First-principles data

compound; symmetry; case; method; cell volume per atom [A^3/atom]
InOTi3; Cmcm, orthorhombic; -; DFT-PBEsol; 14.6
Ag2HgSnTe4; Amm2, orthorhombic; -; SevenNet-0 (machine-learned potential); 35.3
O3TeZn4; I-42m, tetragonal; -; SG4; 14.7
Bi3CrS2Se6; C2/m, monoclinic; -; r2SCAN+rVV10; 25.0
Nb4GaC3; P63/mmc; +0.8% biaxial strain in the (0001) plane; DFT-r2SCAN; 13.0
BiCa3O6; R-3, rhombohedral; -; SevenNet-l3i5 (machine-learned potential); 15.3
Pb4S3Se2Sn; I4/mmm, tetragonal; ε_biax = +1.2% in the (110) plane; DFT-r2SCAN; 28.0
Cu2TiN2; P-3m1; -; DFT (LDA); 9.7